At the transition-state theory on HSE06-D3(BJ)//r2SCAN+rVV10 level, the etch step (*Si)2(*SiF)SiF + CF2(g) → (*Si)(*SiF)SiF-CF2-*Si (CF2 inserting into the Si-Si back bond) on (2×1)-reconstructed Si(100) surface with each dimer atom capped by a single F (periodic slab with a lateral area of 1.18 nm²) (remark: r2SCAN+rVV10 missed its lab check on barriers; a barrierless path may exist; a lower path may exist) shows a log10 of the rate of crossing the barrier in s⁻¹ (from the gas at 1 Torr, per free site, 25 °C) of -3.1, a log10 of the rate of crossing the barrier in s⁻¹ (from the gas at 1 Torr, per free site, 250 °C) of -1.5, a log10 of the rate of crossing the barrier in s⁻¹ (from the gas at 1 Torr, per free site, 600 °C) of -0.4, a log10 of the rate constant of crossing the barrier in s⁻¹ (from the adsorbed state, 25 °C) of 4.3 and a log10 of the rate constant of crossing the barrier in s⁻¹ (from the adsorbed state, 250 °C) of 7.2.